Formula; System; Functional; Remark; Relaxation volume in charge state 0 [Å^3]
monoclinic HfO2; Fe_i, in the lowest form on its migration path; GGA-PBEsol; not checked against measurements; 6.6